Q: What does r²SCAN give for neutral V_Cu in AgCuPt2Sc4 (space group R-3m) (32-site supercell)?
A: The average nearest-neighbor outward relaxation at the defect site is -0.030 Å and the largest displacement of a host atom is 0.052 Å.

Q: What does HSE06 give for the (001) surface of BiF2Cl (space group Cmcm) (10.8 Å film)?
A: The conduction band minimum below the vacuum level is 4.26 eV.

Task: estimate the r²SCAN result for the ordered AlAs0.4Sb0.6 (11-20) surface (space group R3m) (film 6.3 angstroms in thickness).
Answer: surface energy γ 0.70 J m-2

Q: What does HSE06 give for the CaLaZn (1 0 0) surface (space group I4mm) (film 7.2 angstroms in thickness)?
A: The mean density of states in a window of roughly ±0.2 eV centred on E_F is 0.745 states/eV per atom.